MVS run on CoPd2Zn (space group #99), -0.75% (001) biaxial strain finished: theoretical energy band gap = 0.0 eV
DFT (PBEsol) run on BeP2 (beryllium diphosphide) (space group #14) finished: directional harmonic mean hole mass ⟨1/mh*⟩⁻¹ = 0.412 m0
DFT-LDA run on C3H5NTe2 (space group P-1) finished: electron effective mass = 0.90 m0
DFT (PBEsol) run on Rb2SrSn2S4 (space group #12), -1% (001) biaxial strain finished: strain energy = 1.138 meV/atom, average of the two in-plane principal stresses (tension taken as positive) = -0.580 GPa
r2SCAN meta-GGA run on MgCuSe2 (space group #187) finished: electronic DOS in a window of about ±0.2 eV centered on the Fermi energy = 0.422 states/eV per atom, mean Fermi speed = 3.908 10⁵ m/s
r²SCAN+D3(BJ) run on S (sulfur) (space group #58), -3% (001) biaxial strain finished: longest center-to-vertex distance in the S coordination polyhedron = 2.051 angstrom, perpendicular strain ε⊥ along the (001) normal = 1.955 %
DFT (PBEsol) run on Zr2Co3NiSi4 (space group #21) (remark: without LO-TO splitting) finished: highest Γ-point phonon frequency = 509 1/cm
HSE06 hybrid DFT run on Ga3Al3P4N2 (space group #156) finished: E_f = -0.5 eV/atom
HSE06 hybrid DFT run on Al5Sb3Te3 (space group #25) finished: volume per atom = 31 Å³ per atom
PET-OMat-S (machine-learned potential) run on Co2NiAg (space group #11) finished: E_f = 0.3 eV/atom
sX-LDA run on In2TeSe (space group P3m1) finished: volume per atom = 32 Å³ per atom
DFT (PBEsol) run on Mg3Cd2BeSe6 (space group P3m1) finished: directional harmonic mean hole mass ⟨1/mh*⟩⁻¹ = 0.387 m0, shear modulus (VRH average) = 14.73 GPa, E_VRH = 40.37 GPa, elastic stiffness constant C11 = 68.47 GPa, elastic stiffness constant C12 = 42.42 GPa
r2SCAN meta-GGA run on CrIr3 (space group #221) finished: net magnetization = 0.3 μB per atom
MVS run on TaCuB (space group Cmcm), at 8 GPa finished: electronic DOS in a window of about ±0.2 eV centered on the Fermi energy = 0.338 states/eV per atom
WC run on CaSb (space group #194), (0001)-plane biaxial strain: +4.5%, cell clamped out of plane (remark: doubtful: the k-mesh, or the interpolation on it, may be too coarse) finished: strain energy = 34.07 meV/atom, average of the two in-plane principal stresses (tension taken as positive) = 3.615 GPa
DFT-LDA run on Ni5AlAs (space group #123) finished: volume per atom = 11 Å³ per atom
r²SCAN+D3(BJ) run on C10H4Cl2N4Se4 (space group #14), at the lattice parameters of C10H4Cl2N4S4 finished: directional harmonic mean hole mass ⟨1/mh*⟩⁻¹ = 1.722 m0
SevenNet-l3i5 (machine-learned potential) run on Hg2CdO3 (space group #36) finished: E_f = -0.5 eV/atom
ωB97X run on Au4CdHgBr8 (space group Amm2) finished: theoretical energy band gap = 7.1 eV
SevenNet-l3i5 (machine-learned potential) run on Sn3Se5Te (space group #146) (remark: doubtful: it includes the strain energy of another functional's geometry) finished: E_f = -0.3 eV/atom
PBEsol+DMFT run on PtNiAl2 (space group #123), P4/mmm chemical order, 33% hetero-pairs finished: maximum long-time d-shell magnetic moment in the paramagnetic phase = 0.039 μ_B, maximum equal-time d-shell moment = 0.930 μ_B, ratio of the quasiparticle effective mass to the band mass = 1.079
vdW-DF-C09 run on SrY2Cl8 (space group #123) finished: incompressibility = 43 GPa
PET-OMat-S (machine-learned potential) run on Mg3Cu2Hg2P4 (space group #164) (remark: without LO-TO splitting) finished: highest Γ-point phonon frequency = 256 1/cm
DFT (PBEsol) run on monoclinic aluminum niobate (space group #12), -0.8% axial strain in the [010] direction finished: directional harmonic mean hole mass ⟨1/mh*⟩⁻¹ = 2.788 m0, strain energy = 0.729 meV/atom, applied uniaxial stress (σ > 0 for tension) = -2.257 GPa